Computed values

Crystal & Case & Method & Remark & Result \\
\hline
amorphous SiO2 with 4.1 OH per nm² & reaction [C2H2O2]H* + RuO4 → [C2H2O2]ORuO2(OH)* at a full inhibitor layer of acetic acid (bound by AcOH + OH* → C2H3O2* + H2O; 3.4 per nm²), less one molecule per cell,, 1.45 nm² cell & HSE06-D3(BJ)//r2SCAN+rVV10 & not checked against measurements; its electronic state is in doubt; one patch of a glass that a learned potential made; the slab has a lower form & saddle-point energy relative to the isolated reactants 0.82 eV; ΔE‡ (from the adsorbed state) 1.36 eV \\
bare W(110) surface & reaction HfCp(NMe2)3 → Hf(C5H5)(NMe2)2* + NMe2* (HfCp(NMe2)3 = (cyclopentadienyl)tris(dimethylamido)hafnium) at a full inhibitor layer of iodoethane (bound by EtI → C2H4* + I* + ½ H2; 2.7 per nm²), lateral cell area: 1.48 nm² & rev-vdW-DF2//r2SCAN+rVV10 & not checked against measurements; the inhibitors move aside, over an unknown barrier & saddle-point energy relative to the isolated reactants 1.60 eV; ΔE‡ (from the adsorbed state) 2.25 eV; ΔE‡ shift of the TS level by the inhibitor (inhibited − uninhibited, best site on each) 3.98 eV; reaction energy from the separated reactants to the adsorbed products -0.09 eV \\